thermal ALD of Ti5Si3 on Si/Ti-terminated Ti5Si3(0001) using TiCl4 and then SiH2Cl2, doses: 10 Pa for 2 s then 100 Pa for 10 s, with 5 s purges | a mean-field microkinetic model on r2SCAN+rVV10//rev-vdW-DF2 (worse than guessing on published processes) (remark: this model missed its lab check; some by-products' volatility is assumed; etching; that may be false, as this functional puts deposition too far uphill; the amount may depend on the film's assumed reach) | net growth per cycle (GPC) of Si at 400 °C -5.6 atoms/nm² | net growth per cycle (GPC) of Ti at 400 °C -9.4 atoms/nm²
thermal Ti(CH3)Cl3/SiH3N(CH3)2 ALD of TiSi2 on C54-TiSi2(131) with Si/Ti termination (a < b < c setting), doses: 10 Pa for 2 s then 100 Pa for 10 s, with 5 s purges | a mean-field microkinetic model on RPBE//rev-vdW-DF2 (worse than guessing on published processes) (remark: this model missed its lab check; growth from the precursor alone may be false; the model has no sink for the precursor's carbon, so any that stays limits growth; saturation is unsure, as dense layers rebuild the surface; no growth of TiSi2, with solid C favoured; that may be false, as this functional puts deposition too far uphill) | net growth per cycle (GPC) of Si at 400 °C 0.00 atoms/nm² | net growth per cycle (GPC) of Ti at 400 °C 0.00 atoms/nm²
thermal ALD of ZrSi2 on Si-terminated ZrSi2(021) (axes c < a < b) from ZrCp2Cl2, then Si2H6, doses: 10 Pa for 2 s then 100 Pa for 10 s, with 5 s purges | a mean-field microkinetic model on r2SCAN+rVV10//rev-vdW-DF2 (worse than guessing on published processes) (remark: this model missed its lab check; the model has no sink for the precursor's carbon, so any that stays limits growth; no growth of ZrSi2, with solid SiC favoured; that may be false, as this functional puts deposition too far uphill) | net growth per cycle (GPC) of Si at 400 °C 0.00 atoms/nm² | net growth per cycle (GPC) of Zr at 400 °C 0.00 atoms/nm²